Simulation summary

HSE06 gives Br3ClGeRb2 (Immm) a CBM effective mass of 0.19 m_e.
r2SCAN predicts that BaSr3Au2O (Immm) has a formation energy per atom of -1.2 eV atom⁻¹.
HSE06 gives a neutral O interstitial defect in Ge2Si13Sn (P-42m) (cell size N_atoms = 32) a computed largest energy gap near the Fermi level of 0.988 eV and a computed E_gap (HOMO-LUMO) of 0.988 eV.
HSE06 gives a neutral O interstitial in SrAg4Ge2 (P2/m) (28-atom cell) an average DOS within approximately ±0.4 eV of the Fermi level of 0.285 states/eV per atom.
HSE06 predicts that GaPd2RhSc4 (10-10) (R-3m) (4.0 Å thick film) has an average DOS within approximately ±0.2 eV of the Fermi level of 0.488 states/eV per atom.
r2SCAN predicts that a neutral vacant Te site (site 5 of 6) in a sheet of BiIn2SbTe6 (cell size N_atoms = 20) has a thickness between the outermost atoms of 7.649 Å, an average outward breathing displacement of the defect's nearest neighbours of -0.033 Å and a largest host-atom relaxation distance of 0.460 Å.
r2SCAN gives Bi incorporated on the S sublattice (3-fold site) in a sheet of S3Sc2 (substituted fraction x = 1/21) (remark: doubtful) a work function Φ of 5.5 eV.
r2SCAN gives TaRuCuPt3 (R3m) a computed band gap of 0.0 eV.
N12 gives LaRu2Sb2 (101) (I4/mmm) (4.1 Å thick film) (remark: doubtful: it includes the strain energy of another functional's geometry) a surface formation energy of 1.3 J/m^2.
LDA gives NbP2Ta (C2) (remark: doubtful: it includes the strain energy of another functional's geometry) a formation energy per atom of -1.1 eV atom⁻¹.
r²SCAN-L predicts that HfZr2S3Te3 (P1) (remark: doubtful: it includes the strain energy of another functional's geometry) has a formation energy per atom of -1.4 eV atom⁻¹.
HSE06 predicts that B incorporated on the Si sublattice (site 3 of 7) in Ge5Si7 (Pm) (substituted fraction x = 1/14) has a computed largest energy gap near the Fermi level of 0.782 eV and a computed E_gap (HOMO-LUMO) of 0.000 eV.